compound	symmetry	system	theory	computed E_gap [eV]
Y3Zn2Ga	-	(110) film, ≈8 Å thick, Ga → Al substitution at the outermost Ga sites	HSEsol	0.00
Ba2Cu3O5	Immm, orthorhombic	(010) slab, 3.9 Å thick	r2SCAN+rVV10	0.00
Ca2PbI6	P-31m	-	r2SCAN+D3(BJ)	3.71
Li2ScSbS4	P2/m, monoclinic	-	BLYP	1.46